Computed values

At the PBEsol on rescaled r2SCAN geometries level, (0001) cleavage with W replacing Ru atoms at the fracture plane in Ru [P63/mmc] (W coverage 3.95 atoms nm⁻² or 1 per 4 primitive 1×1 cells, no net cell charge, cleavage through a 2.13 Å interlayer gap) (remark: the same calculation in r2SCAN missed its lab check) shows a change in the relaxed work of separation per W atom (its segregation energy from the crystal to the new surface, negative if it embrittles) of 0.14 eV and a relative change in the relaxed work of separation (from the pure crystal's) of 1.5 %.